Relaxed structures from a DFT study of Ta(NtBu)(NEt2)3 adsorbed on Si0.5Ge0.5(100), with OH on each dimer's Si and H on its Ge, on alternate sides of the row

They can include metastable forms and reference structures, such as a clean host or a free molecule. Learned potentials proposed many of the starting structures, and made any amorphous part.

A slab (Ge56H48O8Si56), relaxed in r2SCAN+rVV10 with the first 64 atoms held:
168
Lattice="15.6507 0 0 0 15.6507 0 0 0 28" pbc="T T F"
H 3.106 1.932 5.044
H 12.511 1.949 5.015
H 0.802 1.977 5.049
H 4.72 1.985 5.044
H 7.021 1.953 5.046
H 8.6 1.961 5.017
H 10.97 1.971 5.021
H 14.876 1.952 5.017
H 0.786 5.855 5
H 3.148 5.877 5.029
H 4.722 5.863 5.037
H 7.016 5.871 5.036
H 8.607 5.855 5.006
H 10.966 5.875 5.018
H 12.543 5.861 5.042
H 14.841 5.87 5.036
H 0.775 9.786 5.017
H 3.144 9.796 5.021
H 4.685 9.774 5.015
H 7.051 9.777 5.017
H 8.627 9.803 5.049
H 10.931 9.757 5.044
H 12.545 9.81 5.044
H 14.847 9.778 5.046
H 0.782 13.68 5.006
H 3.14 13.701 5.018
H 4.718 13.687 5.042
H 7.015 13.696 5.036
H 8.612 13.68 5
H 10.973 13.703 5.029
H 12.547 13.688 5.037
H 14.841 13.697 5.036
Si 1.956 1.956 5.959
Si 5.869 1.956 5.959
Ge 9.782 1.956 5.959
Ge 13.694 1.956 5.959
Ge 1.956 5.869 5.959
Si 5.869 5.869 5.959
Ge 9.782 5.869 5.959
Si 13.694 5.869 5.959
Ge 1.956 9.782 5.959
Ge 5.869 9.782 5.959
Si 9.782 9.782 5.959
Si 13.694 9.782 5.959
Ge 1.956 13.694 5.959
Si 5.869 13.694 5.959
Ge 9.782 13.694 5.959
Si 13.694 13.694 5.959
Ge 1.956 0 7.343
Si 5.869 0 7.343
Si 9.782 0 7.343
Si 13.694 0 7.343
Si 1.956 3.913 7.343
Ge 5.869 3.913 7.343
Ge 9.782 3.913 7.343
Ge 13.694 3.913 7.343
Si 1.956 7.825 7.343
Si 5.869 7.825 7.343
Ge 9.782 7.825 7.343
Si 13.694 7.825 7.343
Ge 1.956 11.738 7.343
Ge 5.869 11.738 7.343
Si 9.782 11.738 7.343
Ge 13.694 11.738 7.343
Ge 7.825 0.007 8.722
Ge 0.025 3.923 8.743
Si 11.74 3.934 8.717
Si 3.891 3.958 8.703
Ge -0.001 7.83 8.722
Si 3.914 7.764 8.675
Si 11.766 7.791 8.69
Ge 7.851 11.748 8.742
Si 3.915 11.759 8.714
Si 11.717 11.783 8.705
Si 3.94 15.617 8.688
Si 11.74 15.59 8.676
Ge 7.822 3.958 8.788
Ge 7.794 7.797 8.762
Ge 15.646 11.781 8.787
Ge 15.619 15.623 8.761
Ge 11.759 1.929 9.992
Ge 3.937 1.951 9.991
Ge 3.935 9.754 9.988
Ge 11.763 9.775 9.994
Si 7.806 1.965 10.065
Si 15.629 1.958 10.061
Si 3.939 5.868 10.131
Si 7.805 9.783 10.061
Si 15.627 9.789 10.065
Si 11.763 13.694 10.133
Si 7.793 5.886 10.228
Ge 11.756 5.87 10.17
Ge 15.639 5.882 10.22
Ge 3.931 13.695 10.165
Ge 7.816 13.707 10.218
Si 15.615 13.71 10.225
Ge 1.948 1.926 11.374
Si 5.877 1.944 11.365
Ge 9.774 1.946 11.379
Si 13.7 1.97 11.365
Ge 1.949 9.773 11.371
Si 5.875 9.796 11.363
Ge 9.774 9.751 11.376
Si 13.701 9.762 11.371
Ge 2.013 5.87 11.61
Si 5.843 5.896 11.574
Ge 9.757 5.902 11.636
Si 13.687 5.87 11.64
Ge 1.931 13.728 11.628
Si 5.862 13.695 11.632
Ge 9.837 13.695 11.613
Si 13.668 13.72 11.575
Si 5.875 0.102 12.836
Si 13.71 0.114 12.817
Si 13.687 3.811 12.845
Si 5.885 7.94 12.817
Si 5.864 11.638 12.84
Si 1.946 0.108 12.919
Ge 1.975 3.801 12.931
Ge 5.85 3.828 12.862
Ge 9.808 3.817 12.938
Si 9.775 7.937 12.922
Si 13.688 7.925 12.853
Ge 1.981 11.645 12.928
Ge 9.803 11.626 12.932
Ge 13.671 11.65 12.862
Ge 9.785 0.091 12.96
Ge 1.952 7.919 12.953
Ge 3.932 0.725 14.114
Si 7.776 0.673 14.125
Si 15.631 0.669 14.082
Ge 11.813 0.774 14.142
Ge 15.599 3.136 14.125
Si 3.939 3.183 14.14
Si 11.806 3.232 14.123
Si 7.806 8.496 14.081
Ge 11.751 8.549 14.136
Si 15.588 8.503 14.126
Ge 3.984 8.609 14.132
Ge 7.774 10.963 14.123
Si 11.764 11.007 14.149
Si 3.978 11.068 14.112
Ge 7.805 3.135 14.161
Ge 15.633 10.965 14.157
O 0.007 0.015 15.608
H 3.982 0.17 15.551
H 11.887 0.231 15.582
H 7.763 3.665 15.607
H 15.567 3.66 15.572
O 11.934 3.881 15.643
O 7.83 7.843 15.607
O 15.445 7.853 15.644
H 11.789 7.986 15.564
H 4.052 8.071 15.579
H 7.736 11.488 15.57
H 15.601 11.495 15.604
O 4.087 11.722 15.635
O 7.789 0.021 15.65
O 4.07 3.804 15.674
O 11.902 11.65 15.67
H 6.991 7.823 16.076
H 3.259 11.849 16.106
H 6.939 15.6 16.094
H 14.818 15.638 16.074
H 11.137 3.897 16.178
H 0.543 7.957 16.236
H 3.322 3.657 16.26
H 11.153 11.534 16.261

The free adsorbate (C16H39N4Ta), relaxed in r2SCAN+rVV10:
60
C16H39N4Ta
Ta -0.015 0.021 -0.142
C 2.729 -1.173 2.447
C 1.376 -0.5 2.705
C 0.502 -1.418 3.57
C 1.593 0.831 3.434
N 0.718 -0.262 1.453
H 2.583 -2.114 1.912
H 3.248 -1.381 3.386
H 3.362 -0.528 1.835
H 0.969 -1.597 4.541
H 0.356 -2.379 3.074
H -0.477 -0.963 3.73
H 0.636 1.327 3.61
H 2.218 1.497 2.836
H 2.083 0.67 4.397
C -1.366 -3.98 -0.729
C -1.39 -2.757 0.181
N -1.256 -1.49 -0.529
C -2.286 -1.226 -1.528
C -3.705 -1.183 -0.973
H -0.466 -3.983 -1.348
H -2.232 -4.016 -1.392
H -1.374 -4.892 -0.13
H -0.564 -2.814 0.889
H -2.313 -2.77 0.778
H -2.228 -1.959 -2.346
H -2.07 -0.255 -1.995
H -4.017 -2.158 -0.596
H -4.411 -0.887 -1.751
H -3.767 -0.464 -0.153
C -2.773 2.685 -1.564
C -1.29 2.429 -1.314
N -0.998 1.758 -0.051
C -1.269 2.552 1.142
C -0.272 3.685 1.363
H -2.923 3.116 -2.555
H -3.189 3.382 -0.836
H -3.342 1.755 -1.499
H -0.738 3.377 -1.388
H -0.894 1.81 -2.131
H -2.287 2.96 1.103
H -1.241 1.878 1.999
H -0.285 4.406 0.543
H -0.505 4.228 2.282
H 0.739 3.282 1.448
C 3.003 1.667 -0.479
C 2.812 0.483 -1.41
N 1.408 0.116 -1.555
C 1.092 -0.449 -2.861
C 1.717 -1.817 -3.11
H 4.062 1.912 -0.375
H 2.606 1.44 0.513
H 2.477 2.545 -0.86
H 3.411 -0.366 -1.051
H 3.207 0.741 -2.403
H 0.003 -0.54 -2.961
H 1.412 0.252 -3.648
H 1.428 -2.207 -4.088
H 2.807 -1.763 -3.079
H 1.389 -2.521 -2.343
